DFT results

LaAuInGe2 (I-4m2) by PBEsol+SOC (remark: doubtful: it includes the strain energy of another functional's geometry) => formation enthalpy -0.49 eV/atom
LuScO2 (R-3m) by MS-B86bl => formation enthalpy -2.81 eV/atom
BaCaPH (P63mc) by r²SCAN => formation enthalpy -1.06 eV/atom
stannite Cu2HgSnSe4 (I-42m) by LDA => formation enthalpy -0.25 eV/atom